- manganese copper oxide Mn4CuO8 [C2/m, #12], (100) face, d_slab = 3.8 Å: DFT-PBEsol E_surf 1.2 J/m2
- strontium bismuth arsenide SrBiAs [Cmcm, #63], (001) face, d_slab = 10.8 Å: HSE12 (remark: doubtful: it includes the strain energy of another functional's geometry) E_surf 0.4 J/m2